DFT results

compound; symmetry; theory; result
Pb3CdF8 (lead cadmium fluoride); #221; r²SCAN; "Bader partial charge averaged over Pb sites 1.62 e; Bader partial charge averaged over Cd sites 1.54 e; Bader partial charge averaged over F sites -0.80 e"
V5SiB2 T2 phase; -; r²SCAN; "Bader partial charge averaged over V sites 0.89 e; Bader partial charge averaged over Si sites -1.65 e; Bader partial charge averaged over B sites -1.41 e"
TiTe3; Cmcm; r²SCAN+rVV10; "Bader partial charge averaged over Ti sites 1.46 e; Bader partial charge averaged over Te sites -0.49 e"
LaAu2ZnAl2; P-3m1; r²SCAN; "Bader partial charge averaged over La sites 1.60 e; Bader partial charge averaged over Au sites -2.36 e; Bader partial charge averaged over Zn sites 0.14 e; Bader partial charge averaged over Al sites 1.49 e"
Zr2CoGe; Pmn21; r²SCAN; "Bader partial charge averaged over Zr sites 1.43 e; Bader partial charge averaged over Co sites -1.36 e; Bader partial charge averaged over Ge sites -1.51 e"
K3NaIrO6 (potassium sodium iridium oxide); #167; r²SCAN; "Bader partial charge averaged over K sites 0.86 e; Bader partial charge averaged over Na sites 0.88 e; Bader partial charge averaged over Ir sites 2.54 e; Bader partial charge averaged over O sites -1.00 e"
RhPdZnGa; P4mm; r²SCAN; "Bader partial charge averaged over Rh sites -0.62 e; Bader partial charge averaged over Pd sites -0.51 e; Bader partial charge averaged over Zn sites 0.47 e; Bader partial charge averaged over Ga sites 0.65 e"
La2ZnSi; Fm-3m; r²SCAN; "Bader partial charge averaged over La sites 1.23 e; Bader partial charge averaged over Zn sites -0.81 e; Bader partial charge averaged over Si sites -1.65 e"
Y4RuPd2; R-3m; r²SCAN; "Bader partial charge averaged over Y sites 1.53 e; Bader partial charge averaged over Ru sites -1.85 e; Bader partial charge averaged over Pd sites -2.13 e"
Th4P3S; #166; r²SCAN; "Bader partial charge averaged over Th sites 1.86 e; Bader partial charge averaged over P sites -1.93 e; Bader partial charge averaged over S sites -1.66 e"
Sn3O(PO4)3; P21/m; r²SCAN; "Bader partial charge averaged over Sn sites 2.49 e; Bader partial charge averaged over P sites 3.88 e; Bader partial charge averaged over O sites -1.47 e"
PbZrBr6; C2/m; r²SCAN+rVV10; "Bader partial charge averaged over Pb sites 1.25 e; Bader partial charge averaged over Zr sites 2.26 e; Bader partial charge averaged over Br sites -0.59 e"
C2H5N3O4S2; #19; r²SCAN+rVV10; "Bader partial charge averaged over C sites 0.81 e; Bader partial charge averaged over H sites 0.49 e; Bader partial charge averaged over O sites -1.39 e; Bader partial charge averaged over N sites -0.98 e; Bader partial charge averaged over S sites 2.23 e"
TaNb2AlB8 (tantalum niobium aluminum boride); #191; r²SCAN; "Bader partial charge averaged over Ta sites 1.54 e; Bader partial charge averaged over Nb sites 1.36 e; Bader partial charge averaged over Al sites 2.34 e; Bader partial charge averaged over B sites -0.82 e"
LiIn2AsSe2; #119; r²SCAN+rVV10; "Bader partial charge averaged over Li sites 0.88 e; Bader partial charge averaged over In sites 1.01 e; Bader partial charge averaged over As sites -0.84 e; Bader partial charge averaged over Se sites -1.03 e"
intermetallic MgZrPdAu; #216; r²SCAN; "Bader partial charge averaged over Mg sites 1.59 e; Bader partial charge averaged over Zr sites 1.71 e; Bader partial charge averaged over Pd sites -1.47 e; Bader partial charge averaged over Au sites -1.83 e"